DFT results

Q: What does PBEsol give for hexagonal Mo2P3 (space group P-6m2, no. 187) (remark: without LO-TO splitting)?
A: The highest-frequency Γ mode without LO–TO splitting is 555 cm⁻¹.

Q: What does HLE16 give for monoclinic Mg2SiTe3Se (space group Cm, no. 8) (remark: doubtful)?
A: The harmonic mean of the directional hole effective masses is 1.263 mₑ.

Q: What does r2SCAN give for Ta8Co2SiGe (space group P422)?
A: The V/N is 16 Å3/atom.

Task: estimate the HSE06+D3(BJ) result for TaTi3S4Se4 (space group P3m1).
Answer: density of electronic states g(E) within roughly 0.4 eV on either side of the Fermi level 0.281 states/eV per atom

Q: What does LDA give for tetragonal MgTe2 (space group I4/mcm, no. 140)?
A: The density of electronic states g(E) within roughly 0.2 eV on either side of the Fermi level is 0.208 states/eV per atom.

Q: What does AM05 give for rhombohedral Ga2Al3P2As3 (space group R3m, no. 160)?
A: The calculated band-gap energy is 1.2 eV.

Q: What does HSE06+D3(BJ) give for trigonal Zr3PtSe8 (space group P-3m1, no. 164) (remark: doubtful: the gap is so narrow that the bands may be crossed or inverted)?
A: The calculated band-gap energy is 0.1 eV.

Task: estimate the r²SCAN+rVV10 result for Cd3Sb2S4Te2 (space group R-3m).
Answer: calculated band-gap energy 0.5 eV

Task: estimate the PBEsol result for tetragonal AgGa2PTe2 (space group I-4m2, no. 119).
Answer: Voigt–Reuss–Hill shear modulus 21.30 GPa, Young's modulus E in the Hill approximation 56.92 GPa, elastic stiffness constant C11 90.77 GPa, elastic stiffness constant C12 32.39 GPa, elastic stiffness constant C13 47.20 GPa and elastic stiffness constant C33 85.93 GPa

Q: What does HSE12s give for orthorhombic Zr2V2SnGe (space group Imma, no. 74)?
A: The calculated band-gap energy is 0.0 eV.

Q: What does HSE06 give for SrPtSb (space group P-6m2) (remark: doubtful: it includes the strain energy of another functional's geometry)?
A: The formation energy is -1.1 eV atom⁻¹.

Q: What does rev-vdW-DF2 give for Cu2ZrS3 (space group C2/m) (remark: doubtful: it includes the strain energy of another functional's geometry)?
A: The formation energy is -1.0 eV atom⁻¹.

Task: estimate the BLYP result for SrMgMnPt2 (space group I-4m2) (remark: not the ground state).
Answer: calculated band-gap energy 0.0 eV

Q: What does r2SCAN give for monoclinic Rb2V2Br3Cl3 (space group Pm, no. 6) (remark: not the ground state; doubtful: two programs disagree under PBEsol)?
A: The mean bond length at the Cl site for 2-fold coordination is 2.484 Å.

Task: estimate the PET-OMat-S (machine-learned potential) result for orthorhombic MgCdSeS (space group Pmm2, no. 25).
Answer: E_mix (ref. MgCdS2 and MgCdSe2, both Pmmn) 18.14 meV/atom

Task: estimate the HSE06+D3(BJ) result for monoclinic BiRhI6 (space group C2, no. 5) (-2.25% axial strain along [100] at fixed cross-section) (remark: without LO-TO splitting).
Answer: highest-frequency Γ mode without LO–TO splitting 217 cm⁻¹

Q: What does PET-OMat-S (machine-learned potential) give for monoclinic ZrPdGa (space group Cm, no. 8)?
A: The highest zone-center phonon frequency of the computed cell is 214.5 cm⁻¹.

Q: What does PBEsol give for monoclinic Sc3HfNb2P6 (space group C2/m, no. 12)?
A: The V/N is 17 Å3/atom.

Q: What does r2SCAN give for monoclinic Lu4S4TeSe (space group C2/m, no. 12)?
A: The electron band mass is 0.37 mₑ.

Q: What does PBEsol give for BaSn2O3 (space group C2/c)?
A: The harmonic mean of the directional hole effective masses is 0.726 mₑ, the Voigt–Reuss–Hill shear modulus is 18.22 GPa, the Young's modulus E in the Hill approximation is 47.98 GPa, the ν (Hill average) is 0.317 and the isotropic aggregate VP is 3.431 km/s.

Q: What does PBEsol give for tetragonal Ba2InO4 (space group I4/mmm, no. 139)?
A: The compression modulus is 94 GPa.

Q: What does r2SCAN give for rhombohedral Ba2AuN (space group R3m, no. 160)?
A: The density is 7.181 g cm⁻³, the average nearest-neighbor distance ⟨dNN⟩ is 2.928 Å, the unit-cell parameter a is 4.045 Å, the c-axis lattice parameter is 23.77 Å and the mean Ba-site bond distance (CN = 3) is 2.773 Å.

Task: estimate the r2SCAN result for trigonal AuCdAs (space group P3m1, no. 156).
Answer: density 9.940 g cm⁻³, average nearest-neighbor distance ⟨dNN⟩ 2.675 Å, unit-cell parameter a 4.154 Å, c-axis lattice parameter 4.297 Å and mean Cd-site bond distance (CN = 6) 2.927 Å

Q: What does r2SCAN give for hexagonal MoN2 (space group P63/mmc, no. 194) (at a pressure of 20 GPa)?
A: The V/N is 9 Å3/atom.

Task: estimate the r2SCAN result for Zr3IrRhNiAl3 (space group P-6).
Answer: room-temperature resistivity 44 μΩ cm

Q: What does r2SCAN give for LaAuSn (space group P63/mmc)?
A: The V/N is 27 Å3/atom.

Task: estimate the MACE-MPA-0 (machine-learned potential) result for tetragonal PbZn3O4 (space group P-4m2, no. 115).
Answer: V/N 15 Å3/atom

Q: What does MACE-MPA-0 (machine-learned potential) give for tetragonal PtAu2Al (space group I4/mcm, no. 140)?
A: The V/N is 16 Å3/atom.

Task: estimate the PBEsol result for Nb2MoRu4Cu (space group P4/mmm).
Answer: wavenumber of the lowest-lying optical phonon at the Brillouin zone centre (negative if imaginary) 73.05 cm⁻¹

Task: estimate the PET-OMAD-S (machine-learned potential) result for monoclinic Mg2SnS3O (space group Cm, no. 8) (+5.4% shear, axes [001] and [010]).
Answer: ΔE vs. the undeformed cell 3.341 meV/atom and shear component of the stress tensor 0.924 GPa

Q: What does PBEsol give for orthorhombic GaAl2N3 (space group Imm2, no. 44)?
A: The V/N is 11 Å3/atom.

Q: What does r2SCAN give for orthorhombic Co2Sn3Pb (space group Fmm2, no. 42) (at a pressure of 4 GPa)?
A: The longest Pb bond length in the first coordination shell is 3.414 Å and the volumetric strain is -3.424 %.